Q: What does DFT-r2SCAN give for a sheet of Ti2PS2 (R-3m) (3 layers)?
A: The density of states within about 0.2 eV of the Fermi energy is 0.466 states/eV per atom.

Q: What does DFT-r2SCAN give for ZnPd5(10-10) surface (#189) (16.3 Å thick film)?
A: The density of states within about 0.2 eV of the Fermi energy is 1.463 states/eV per atom.

Task: estimate the DFT-HSE06 result for NbZr3C2N2(11-20) surface (#187) (4.8 Å thick film).
Answer: density of states within about 0.2 eV of the Fermi energy 0.505 states/eV per atom

Q: What does DFT-PBEsol give for Sn2Au2Sr(010) surface (#11) (4.6 Å thick film)?
A: The density of states within about 0.2 eV of the Fermi energy is 0.494 states/eV per atom.

Q: What does WC give for NiPt2Mg8(110) surface (#12) (12.8 Å thick film)?
A: The density of states within about 0.2 eV of the Fermi energy is 0.388 states/eV per atom.

Q: What does DFT (LDA) give for Mo6Nb(0001) surface (#166) (19.1 Å thick film)?
A: The density of states within about 0.2 eV of the Fermi energy is 0.714 states/eV per atom.

Task: estimate the MS-B86bl result for the (11-20) surface of Ag3Cu2Al3 (P3m1) (7.1 Å film).
Answer: density of states within about 0.2 eV of the Fermi energy 0.311 states/eV per atom

Task: estimate the DFT-PBEsol result for SnLaSe (#129).
Answer: density of states within about 0.2 eV of the Fermi energy 0.539 states/eV per atom